## VWP2 in Imm2
PBEsol results
density of electronic states g(E) within roughly 0.2 eV on either side of the Fermi level: 0.502 states/eV per atom
average Fermi velocity: 3.976 10⁵ m/s
Hill shear modulus: 134.3 GPa
Young's modulus (Voigt–Reuss–Hill average): 336.2 GPa
direction-averaged Drude plasma frequency: 4.141 eV
ρ × λ (directional average): 12.81 10⁻¹⁶ Ω m²